Computed values

Calculations on a surface Mo atom (bonded to 2 H and 10 Mo, and to Si of the adsorbate; 0.1 Å above the adsorbate-free surface's top heavy atom; one of 2 alike) beside reacted SiH4 (split into SiH (on Mo) and 3 × H (on Mo)) on uncovered (110) face of molybdenum (adsorbed at an areal density of 0.89/nm²) with r²SCAN+rVV10 (remark: other products may be lower) yield a length of the shortest molybdenum–hydrogen bond of 1.92 angstrom, a largest bonded Mo–H distance of 1.98 angstrom, a Mo-Mo bond length (min) of 2.71 angstrom, a maximum Mo–Mo bond length of 3.32 angstrom and a Mo–Si bond length to the adsorbate of 2.49 angstrom.